DFT results

DD-PBE0 on HSE06 geometries run on zinc blende SiGe, V_Ge–F_i pair, an ordered alloy, charge -2, spin 1/2, about Cs symmetry, nucleus: Si with 4 Ge at 2.39 to 2.41 Å, 2.39 Å from the atom with the most spin, mean of 2 alike finished: Voronoi atomic spin population ρ = 0.030 electrons
transition-state theory on ωB97M-V//r2SCAN+rVV10 run on amorphous Al2O3 with 7.2 OH per nm², reaction GeCl4 → GeCl3* + Cl*, 1.11 nm² cell, gas at 10 Pa (remark: r2SCAN+rVV10 missed its lab check on sticking probabilities; a lower path may exist; a product has no bond to the surface, and might desorb; includes a surface proton's move; one patch of a glass that a learned potential made; the product can fall back, so it assumes a further step that takes 1 s; the saddle may be that of another motion; the slab has a lower form; with estimated vibrations) finished: log10 of the site-normalized net reaction rate in s⁻¹ at 150 °C, with competing channels neglected = -1.3, log10 of the site-normalized net reaction rate in s⁻¹ at 250 °C, with competing channels neglected = -3.3, log10 of the site-normalized net reaction rate in s⁻¹ at 350 °C, with competing channels neglected = -5.0, log10 of the site-normalized net reaction rate in s⁻¹ at 450 °C, with competing channels neglected = -6.2
transition-state theory on optB88-vdW//r2SCAN+rVV10 run on amorphous HfO2 with 6.7 OH per nm², reaction O-H* + Hf(MeCp)2Me(OMe) → O-Hf(MeCp)2(OMe)* + CH4 (Hf(MeCp)2Me(OMe) = methoxo(methyl)bis(methylcyclopentadienyl)hafnium) at a full inhibitor layer of butylphosphonic acid (bound by BuPO3H2 + OH* → PC4H10O3* + H2O; 3.3 per nm²), less one molecule per cell,, 1.19 nm² cell, gas at 10 Pa (remark: not checked against measurements; an unconfirmed saddle; one patch of a glass that a learned potential made; with estimated vibrations) finished: Arrhenius activation energy referenced to the adsorbed state at 250 °C = 0.86 eV, log k (base 10, k in s⁻¹) for the surface reaction from the adsorbed state at 250 °C = 3.2, log10 of the reactive sticking coefficient at 250 °C = -2.1
LAK on r2SCAN geometries run on amorphous InGaZnO4 (cooled at 3 K/ps), O atom (bonded to 1 In and 3 Zn; 2.96 Å from the defect) at an O vacancy (charge 0; the missing O was bonded to 3 In; nearest metals In at 1.9 Å, In at 2.0 Å, In at 2.1 Å, Zn at 2.9 Å and Ga at 3.4 Å) (remark: such values missed their lab check; a learned potential made the glass) finished: C_Q (e²qQ/h) of ¹⁷O = -2.50 MHz
ωB97M-V/C-PCM//B3LYP-D4 with no outer waters run on aqueous equilibrium [Ce(H2O)9]⁴⁺ + C3H2O4²⁻ ⇌ [Ce(C3H3O4)(OH)(H2O)6]²⁺ + 2 H2O, ligand, in any protonation state: malonate (remark: the same calculation in ωB97M-V/SMD missed its lab check) finished: log₁₀ K_bind (25 °C) = 49.1
r2SCAN+rVV10 run on SF6/TiN(100), clean surface, coverage 0.86 per nm², reacted: split into SF2 (unbound) and 4 × F (on Ti), 4 S-F bonds opened finished: d_min(F_ads-Ti_surf) = 1.79 Å
RPBE//r2SCAN+rVV10 run on W(110) (clean surface), reaction AlEt3 → C6H14Al* + H* (by C-H scission; AlEt3 = triethylaluminium), A = 1.13 nm² per cell (remark: r2SCAN+rVV10 missed its lab check on barriers; a lower path may exist) finished: apparent activation energy relative to the separated reactants = 0.00 eV
transition-state theory on optB88-vdW//r2SCAN+rVV10 run on Ru(0001) (clean surface), reaction RuCpEt(CO)2 → C9H9O2Ru* + H* (by C-H scission; RuCpEt(CO)2 = dicarbonyl(cyclopentadienyl)(ethyl)ruthenium) at a full inhibitor layer of acetylacetone (enol) (bound by Hacac → C5H7O2* + ½ H2; 2.5 per nm²), less one molecule per cell,, supercell area 1.57 nm², p_gas = 10 Pa (remark: not checked against measurements; with estimated vibrations) finished: Arrhenius activation energy referenced to the adsorbed state at 250 °C = 0.47 eV, log k (base 10, k in s⁻¹) for the surface reaction from the adsorbed state at 250 °C = 6.5, base-10 logarithm of the reverse rate coefficient in s⁻¹ at 250 °C = 8.2, log10 of the reactive sticking coefficient at 250 °C = -3.0
LAK on r2SCAN geometries run on amorphous In2O3, O atom (bonded to 4 In at 2.08 to 2.27 Å), defect-free, quenched sample 3 (remark: such values missed their lab check; a learned potential made the glass) finished: C_Q (e²qQ/h) of ¹⁷O = -2.04 MHz
optB88-vdW//rev-vdW-DF2 run on CHCHCHC* → CHCHCC* + H* on the Al-terminated Al3Ti(110) surface (remark: not checked against measurements) finished: ΔE_rxn (species adsorbed separately) = 0.68 eV
PBE0-D3(BJ) run on gas-phase reaction AlH2(NEt2) → AlH + HNEt2 (remark: not checked against measurements) finished: 298 K reaction enthalpy = 207.0 kJ/mol, ΔS of reaction at T = 298 K and p = 1 bar = 146 J/(mol K)
HSE06-D3(BJ)//r2SCAN+rVV10 run on amorphous Si3N4 with 4.3×10¹⁴ cm⁻² NH2 and 4.3×10¹⁴ cm⁻² NH, reaction [C4H6O2]H* + RuO4 → [C4H6O2]ORuO2(OH)* at a full inhibitor layer of butanoic acid (bound by nPrCOOH + NH2* → C4H7O2* + NH3; 4.3 per nm²), A = 1.16 nm² per cell (remark: not checked against measurements; its edge-sharing tetrahedra may be unusually reactive; one patch of a glass that a learned potential made; the slab has a lower form) finished: energy of the adsorbed products relative to the separated reactants = -2.05 eV
HSE06 run on substitutional N on the O site in amorphous In-Zn-O (In:Zn = 1:2), former O site (originally 3 × Zn at 1.92/1.99/2.06 Å, 1 × In at 2.28 Å), EF at CB edge, vs. 1/2 N2 and 1/2 O2 (remark: a learned potential made the glass; not checked against measurements, and a related check on crystals missed; one site in one model) finished: formation energy in charge state +1 = 4.34 eV, formation energy in charge state -1 = 3.96 eV
ωB97M(2)//PBE0-D3(BJ) run on the gas-phase reaction Zn(SiMe3)2 → Zn(SiMe3) + SiMe3 finished: bond strength as the dissociation enthalpy at T = 298 K = 267.6 kJ/mol
r2SCAN-D4//ωB97X-D3(BJ) run on reaction InH3(PH3)(g) → InH2(PH3)(g) + H(g) (remark: not checked against measurements) finished: bond cleavage energy at 0 K = 2.97 eV
LAK + Boltzmann transport with a constant mean free path run on TiOsP (P-62m), r2SCAN-relaxed structure (remark: the same calculation in r2SCAN missed its lab check; a component's sign depends on the scattering that is assumed; so anisotropic that a polycrystal's value can lie far from the mean) finished: ordinary RH at 295 K (H ∥ a, low-field limit, negative if electron-like) = 1.54 ×10⁻¹⁰ m³/C, low-field ordinary Hall coeff. (295 K, B ∥ c, n-type negative) = 9.96 ×10⁻¹⁰ m³/C, direction-averaged ordinary low-field Hall coefficient RH at 295 K (negative for electrons) = 4.35 ×10⁻¹⁰ m³/C
r2SCAN+rVV10//rev-vdW-DF2 run on the reaction SiH2Cl* → SiH2* + Cl* on Ni/Si-terminated NiSi(010) (axes b < a < c) (remark: the same calculation in rev-vdW-DF2 missed its lab check) finished: forward activation barrier from the adsorbed reactant = 0.01 eV
PBEsol run on Si, Ag_i, at the lowest point of the migration energy curve (remark: the same calculation in r2SCAN missed its lab check) finished: relaxation volume in charge state +1 with the Fermi level at the valence band maximum = 13.6 Å3, relaxation volume in charge state +1 with the Fermi level at the conduction band minimum = 10.6 Å3
B2GP-PLYP-D3(BJ)//ωB97X-D3(BJ) run on gaseous SnH2(OH), name: dihydrido(hydroxo)tin (remark: not checked against measurements) finished: vertical IP = 8.36 eV, IE_ad = 7.44 eV, vertical electron affinity (VEA) = 1.36 eV, adiabatic electron affinity = 2.04 eV, VDE (anion) = 2.66 eV
HSE06 on r2SCAN geometries run on amorphous mixed oxide of indium, gallium and zinc in the atomic proportions 5:1:6, O atom (bonded to 1 In, 1 Ga and 2 Zn; 2.89 Å from the defect) at an O vacancy (charge 0; the missing O was bonded to 1 In, 1 Ga and 2 Zn; nearest metals Ga at 1.5 Å, In at 2.0 Å, Zn at 2.1 Å, Zn at 2.8 Å and Zn at 2.9 Å) (remark: such values missed their lab check; a learned potential made the glass) finished: C_Q (e²qQ/h) of ¹⁷O = 4.32 MHz
rev-vdW-DF2 run on adsorbed CH3F on Si-terminated NbSi2(10-12) (remark: this method missed its lab check on binding energies) finished: Gibbs free energy change on adsorption (harmonic) at 200 °C and 10 Pa = 0.83 eV, Gibbs free energy change on adsorption (harmonic) at 300 °C and 10 Pa = 1.03 eV, Gibbs free energy change on adsorption (harmonic) at 400 °C and 10 Pa = 1.23 eV
HSE06 ΔSCF on r2SCAN geometries run on quartz (SiO2) (P3221), Mg_Si–K_i pair, charge -1, atom: Mg with 4 O at 1.85 to 1.95 Å, part of the defect (remark: such values missed their lab check, which had only other elements; the frozen core may make Mg's shifts 10 to 20% too large) finished: Mg 2p core-level shift with respect to Mg_Si in the -2 charge state = 1.40 eV
HSE06 on r2SCAN+rVV10 geometries run on Gd-substituted AlN in the layered hexagonal phase, kept flat, with Gd at 8.33% cation-site occupancy, pinned to the wurtzite polymorph's (0001) surface mesh, biaxial in-plane strain of -1%, cation disorder from a single Al44Gd4N48 SQS (remark: this method missed its lab check; 4f levels left out) finished: theoretical E_gap (counting any defect levels) = 3.67 eV
HSE06 on r2SCAN geometries run on Zn-substituted GaAs (F-43m, Ga-site dopant fraction 6.25%, dopant concentration 1.4×10²¹ cm⁻³), periodic charge-neutral doping, pristine r2SCAN lattice constants, SOC not included (remark: not checked against measurements) finished: relative band velocity at EF (doped/undoped, with the dopant-array band-folding correction) = 1, spectral weight retained by the unfolded band at EF = 91 %, proportion of the band's wavefunction weight on Zn sites at E = EF = 3.5 %, projected weight of the undoped band on the atom to be replaced, at the Fermi surface = 1.8 %